{"compound": "PrMn₂Si₂", "space_group": "I4/mmm, no. 139", "method": "r2SCAN", "remark": "metallic, and in good metals electrons carry most of the heat", "B/G": 1.31, "longitudinal elastic wave velocity (vl) [km s⁻¹]": 5.67, "transverse acoustic velocity [km s⁻¹]": 3.49, "Debye sound velocity vD [km s⁻¹]": 3.85, "Debye temperature θD [K]": 437, "theoretical minimum κL [W/mK]": 1.0}
{"compound": "Y6In5Ga", "space_group": "Cmmm", "method": "r2SCAN", "remark": "metallic, and in good metals electrons carry most of the heat", "B/G": 2.60, "longitudinal elastic wave velocity (vl) [km s⁻¹]": 3.86, "transverse acoustic velocity [km s⁻¹]": 1.95, "Debye sound velocity vD [km s⁻¹]": 2.19, "Debye temperature θD [K]": 220, "theoretical minimum κL [W/mK]": 0.49}
{"compound": "Mg₂VN₃", "space_group": "Cmc2₁, no. 36", "method": "r2SCAN", "B/G": 2.34, "longitudinal elastic wave velocity (vl) [km s⁻¹]": 8.09, "transverse acoustic velocity [km s⁻¹]": 4.22, "Debye sound velocity vD [km s⁻¹]": 4.72, "Debye temperature θD [K]": 614, "theoretical minimum κL [W/mK]": 1.8}
{"compound": "Mo2Rh5Pt", "space_group": "Amm2", "method": "r2SCAN", "remark": "metallic, and in good metals electrons carry most of the heat", "B/G": 2.27, "longitudinal elastic wave velocity (vl) [km s⁻¹]": 5.96, "transverse acoustic velocity [km s⁻¹]": 3.14, "Debye sound velocity vD [km s⁻¹]": 3.51, "Debye temperature θD [K]": 432, "theoretical minimum κL [W/mK]": 1.2}
{"compound": "C₁₆H₃₀Al₂N₂O₂", "space_group": "P1̄, no. 2", "method": "r²SCAN+rVV10", "B/G": 1.93, "longitudinal elastic wave velocity (vl) [km s⁻¹]": 3.96, "transverse acoustic velocity [km s⁻¹]": 2.19, "Debye sound velocity vD [km s⁻¹]": 2.44, "Debye temperature θD [K]": 357, "theoretical minimum κL [W/mK]": 1.1}
{"compound": "Ba₂CuScO₄", "space_group": "P4/mmm, no. 123", "method": "r2SCAN", "B/G": 2.51, "longitudinal elastic wave velocity (vl) [km s⁻¹]": 5.22, "transverse acoustic velocity [km s⁻¹]": 2.66, "Debye sound velocity vD [km s⁻¹]": 2.98, "Debye temperature θD [K]": 346, "theoretical minimum κL [W/mK]": 0.89}
{"compound": "Ba₂PtInO₆", "space_group": "Fm3̄m, no. 225", "method": "r2SCAN", "remark": "metallic, and in good metals electrons carry most of the heat", "B/G": 1.92, "longitudinal elastic wave velocity (vl) [km s⁻¹]": 5.68, "transverse acoustic velocity [km s⁻¹]": 3.15, "Debye sound velocity vD [km s⁻¹]": 3.51, "Debye temperature θD [K]": 434, "theoretical minimum κL [W/mK]": 1.1}
{"compound": "CrZn₅", "space_group": "Cmmm, no. 65", "method": "r2SCAN", "remark": "metallic, and in good metals electrons carry most of the heat", "B/G": 2.14, "longitudinal elastic wave velocity (vl) [km s⁻¹]": 4.53, "transverse acoustic velocity [km s⁻¹]": 2.43, "Debye sound velocity vD [km s⁻¹]": 2.71, "Debye temperature θD [K]": 334, "theoretical minimum κL [W/mK]": 0.89}
{"compound": "Na₅GeAs₃", "space_group": "P2₁/c, no. 14", "method": "r2SCAN", "B/G": 1.82, "longitudinal elastic wave velocity (vl) [km s⁻¹]": 3.94, "transverse acoustic velocity [km s⁻¹]": 2.22, "Debye sound velocity vD [km s⁻¹]": 2.47, "Debye temperature θD [K]": 258, "theoretical minimum κL [W/mK]": 0.57}
{"compound": "La₂Ir₄Ge₃Si", "space_group": "P4̄m2, no. 115", "method": "r2SCAN", "remark": "metallic, and in good metals electrons carry most of the heat", "B/G": 2.84, "longitudinal elastic wave velocity (vl) [km s⁻¹]": 4.56, "transverse acoustic velocity [km s⁻¹]": 2.23, "Debye sound velocity vD [km s⁻¹]": 2.50, "Debye temperature θD [K]": 282, "theoretical minimum κL [W/mK]": 0.72}
{"compound": "LiGeBO₄", "space_group": "I4̄, no. 82", "method": "r2SCAN", "B/G": 1.55, "longitudinal elastic wave velocity (vl) [km s⁻¹]": 7.05, "transverse acoustic velocity [km s⁻¹]": 4.16, "Debye sound velocity vD [km s⁻¹]": 4.61, "Debye temperature θD [K]": 637, "theoretical minimum κL [W/mK]": 1.8}
{"compound": "La5Ge2Sb", "space_group": "I4/mcm", "method": "r2SCAN", "remark": "metallic, and in good metals electrons carry most of the heat", "B/G": 1.80, "longitudinal elastic wave velocity (vl) [km s⁻¹]": 3.63, "transverse acoustic velocity [km s⁻¹]": 2.05, "Debye sound velocity vD [km s⁻¹]": 2.28, "Debye temperature θD [K]": 216, "theoretical minimum κL [W/mK]": 0.43}
{"compound": "BaAgP", "space_group": "P6̄m2, no. 187", "method": "r²SCAN+rVV10", "B/G": 1.67, "longitudinal elastic wave velocity (vl) [km s⁻¹]": 4.22, "transverse acoustic velocity [km s⁻¹]": 2.43, "Debye sound velocity vD [km s⁻¹]": 2.70, "Debye temperature θD [K]": 272, "theoretical minimum κL [W/mK]": 0.58}
{"compound": "Fe₂Pd₆Zn", "space_group": "Fmmm, no. 69", "method": "r2SCAN", "remark": "metallic, and in good metals electrons carry most of the heat", "B/G": 3.50, "longitudinal elastic wave velocity (vl) [km s⁻¹]": 4.72, "transverse acoustic velocity [km s⁻¹]": 2.15, "Debye sound velocity vD [km s⁻¹]": 2.42, "Debye temperature θD [K]": 297, "theoretical minimum κL [W/mK]": 0.85}
{"compound": "TaRhIrGa", "space_group": "I-4m2", "method": "r2SCAN", "remark": "metallic, and in good metals electrons carry most of the heat", "B/G": 2.77, "longitudinal elastic wave velocity (vl) [km s⁻¹]": 5.02, "transverse acoustic velocity [km s⁻¹]": 2.48, "Debye sound velocity vD [km s⁻¹]": 2.78, "Debye temperature θD [K]": 337, "theoretical minimum κL [W/mK]": 0.92}
{"compound": "Ca₃Mg₂Ni₇", "space_group": "R3̄m, no. 166", "method": "r2SCAN", "remark": "metallic, and in good metals electrons carry most of the heat", "B/G": 2.30, "longitudinal elastic wave velocity (vl) [km s⁻¹]": 5.21, "transverse acoustic velocity [km s⁻¹]": 2.74, "Debye sound velocity vD [km s⁻¹]": 3.06, "Debye temperature θD [K]": 364, "theoretical minimum κL [W/mK]": 0.95}